First-principles data

Q: What does CCSD(T) with measured sublimation enthalpies and rev-vdW-DF2's formation energy of the solid give for the reaction 3 Ir(acac)(CO)2(g) + 5 SiH3N(CH3)2(g) → Ir3Si5(s) + 3 CH3C(O)CHCCH2(g) + 2 CH3NCH2(g) + 3 HCN(g) + 9 CO(g) + 35/2 H2(g) (acac: acetylacetonate)?
A: The 298 K reaction enthalpy is 13.65 eV.

Task: estimate the r2SCAN+rVV10 result for a free-standing (112) film of 8 cation layers cut from tetragonal (P42/nmc) ZrO2 (indexed on a 3.6 × 3.6 × 5.2 Å cell, in-plane lattice relaxed, with areas as cut, bare) (remark: not checked against measurements; the film left that phase as it relaxed, and what it became depends on the search).
Answer: surface excess energy per unit area relative to the parent crystal, averaged over both sides 1.531 J m-2, E − E(bulk monoclinic P21/c) 502.5 meV per cation and size of the vacuum-level shift from one face to the other 0.00 eV

Q: What does TASK on r2SCAN geometries give for B-doped Ge (Fd-3m, 8.1×10²⁰ cm⁻³, 1.85 at.% substitutional B) (periodically repeated neutral dopants, lattice constants fixed at the undoped r2SCAN values, no SOC, L-point conduction band edge) (remark: the same calculation in HSE06 missed its lab check; the band edge that is followed isn't the host's outermost in this method)?
A: The calculated doping-induced change in the separation of the host-like conduction and valence band edges is -0.044 eV.

Task: estimate the r2SCAN-D4/SMD//B3LYP-D4 result for the Si-Si cleavage reaction between F⁻(aq) and the SiH2(OH)-SiH2SiH3 cluster model of silicon (1 M etchant, 3 more waters treated explicitly, associative channel) (remark: this method missed its lab check).
Answer: Gibbs free energy of the product complex relative to the separated reactants at 25 °C -60.0 kJ/mol

Q: What does r2SCAN+rVV10 give for wurtzite GaN with 41.7% Gd on the cation sublattice (stress-free, one Ga28Gd20N48 SQS, homogeneous ferroelectric reversal along the path through the layered-hexagonal nonpolar reference) (remark: not checked against measurements)?
A: The barrier height for polarization switching is 204.3 meV per formula unit and the energy of the switched state referenced to the as-built state, dopants staying on the same sites is -9.4 meV per formula unit.

Q: What does ωB97M-V//r2SCAN+rVV10 give for the reaction O-H* + HfCp(NMe2)3 → O-Hf(C5H5)(NMe2)2* + HNMe2 (HfCp(NMe2)3 = (cyclopentadienyl)tris(dimethylamido)hafnium) at a full inhibitor layer of butylphosphonic acid (bound by BuPO3H2 + OH* → PC4H10O3* + H2O; 3.4 per nm²), less one molecule per cell, on amorphous SiO2 surface with an OH density of 4.1 nm⁻² (slab cell with a surface area of 1.45 nm²) (remark: not checked against measurements; a spectator ligand has slipped on or left its metal; one patch of a glass that a learned potential made; the slab has a lower form)?
A: The transition-state energy referenced to the reactants at infinite separation is -0.11 eV, the activation barrier relative to the adsorbed state is 1.09 eV, the shift of the transition-state energy by the inhibitor, inhibited less uninhibited surface, each at its best site is 1.60 eV, the reaction energy from the separated reactants to the adsorbed products is -0.55 eV and the reaction energy including product desorption, relative to the separated reactants is -0.43 eV.

Task: estimate the r2SCAN+rVV10 result for H2S adsorbed on Cl-terminated Si(100)-(2×1) with one Cl per dimer atom (intact molecule, surface coverage 0.85 nm^-2) (remark: not checked against measurements).
Answer: energy of adsorption, negative when adsorption is favorable -0.17 eV

Task: estimate the LAK on r2SCAN geometries result for an O atom (neighbours Ga at 1.88 Å (which has 4 O), Ga at 1.91 Å (3 O), Ga at 1.94 Å (5 O); 2.55 Å from the defect) at an O vacancy (charge +1; the missing O was bonded to 2 Ga and 1 Zn; nearest metals Ga at 1.5 Å, Zn at 2.3 Å, Ga at 2.4 Å, Ga at 3.0 Å and Ga at 3.1 Å) in amorphous Ga-Zn-O with Ga:Zn = 2:1 (remark: a learned potential made the glass; this form is never the stable one in HSE06).
Answer: s-like net spin within the atom's PAW radius 0.010 electrons and p-electron spin moment of the atom within its PAW sphere 0.066 electrons

Task: estimate the harmonic transition-state theory on r2SCAN+rVV10//rev-vdW-DF2 result for the decomposition of adsorbed Ta(HN(CH3)2)(NH2) to adsorbed Ta(NH2) and HN(CH3)2 on the nitrogen-terminated (10-11) surface of ε-TaN (remark: the same calculation in rev-vdW-DF2 missed its lab check on barriers; the barrier may be too low, as DFT didn't follow the whole path).
Answer: log10 of the forward rate constant in s⁻¹ at 200 °C 0.4, log10 of the forward rate constant in s⁻¹ at 300 °C 2.6, log10 of the forward rate constant in s⁻¹ at 400 °C 4.1 and 300 °C reverse rate constant per site at unit coverages, log10(k/s⁻¹) 1.0

Task: estimate the PBEsol on HSE06 geometries result for a vacancy of O in HfZrO4 (Pc) (polar orthorhombic phase, Hf and Zr in alternate (001) planes, charge -1, spin 1/2, on the O site with 2 Hf and 2 Zr at a mean 2.19 Å, about C1 symmetry, nucleus: Zr with 6 O at 2.10 to 2.26 Å, 3.33 Å from the atom with the most spin) (remark: hardly checked against measurements for such a metal; the orbital term is left out, and may be large; the isotropic part lacks core polarization).
Answer: ⁹¹Zr dipolar hyperfine term T (A∥ = a_iso + 2T) -7.10 MHz

Task: estimate the RPBE//rev-vdW-DF2 result for the reaction AlH2(iPr-amd)* → AlH(iPr-amd)* + H* on Co(0001) (iPr-amd: N,N'-diisopropylacetamidinate) (remark: this method puts whole depositions too far uphill).
Answer: reaction energy at infinite separation of the adsorbed species 0.86 eV

Task: estimate the ωB97M-V//ωB97X-D3(BJ) result for gaseous CuCp(thf) (name: (cyclopentadienyl)(tetrahydrofuran)copper) (remark: not checked against measurements; the double hybrid and the other functionals disagree).
Answer: adiabatic ionisation potential (AIP) 6.48 eV

Q: What does DFT-r2SCAN give for Ga2O3 (C2/m) (β-gallia-type structure, axes b < c < a, β = 104°, in hydrostatic tension)?
A: The mean stress σm in hydrostatic tension at 0.8% mean normal strain is 4.14 GPa, the mean stress σm in hydrostatic tension at 2% mean normal strain is 9.55 GPa and the mean stress σm in hydrostatic tension at 3% mean normal strain is 13.4 GPa.

Task: estimate the DFT-PBEsol result for aluminum at an interstitial site in cubic diamond (carbon) (defect charge of -1) (remark: from a small supercell, whose images affect the defect strongly).
Answer: nearest-neighbor Al–C distance 1.77 Å, bond-stretching force constant k between Al and its nearest C neighbor 27.1 eV/Å², d(Al–C) for the 2nd closest C atom 1.86 Å, bond-stretching force constant between aluminum and its 2nd closest carbon atom 14.5 eV/Å², separation between aluminum and its 3rd closest neighbouring carbon atom 1.86 Å and Al–C bond-stretching force constant k (3rd closest C atom) 16.2 eV/Å²

Q: What does DFT (LDA) give for wurtzite Al0.75Sc0.25N with Hf on 6.25% of the cation sites and compensating vacancies on 2.08% of the cation sites ((0001) film at +1% biaxial strain, one quasi-random Al32Sc12Hf3N48 cell, single domain) (remark: the same calculation in r2SCAN+rVV10 missed its lab check)?
A: The clamped-film piezoelectric coefficient d33,f along the film normal is 19.88 pm/V.

Task: estimate the ωB97M(2)//PBE0-D3(BJ) result for the gas-phase reaction Ba(dmamp)2 → Ba(dmamp) + dmamp (dmamp: 1-dimethylamino-2-methyl-2-propoxo) (remark: not checked against measurements).
Answer: ΔH_diss(298 K) of the bond 426.8 kJ/mol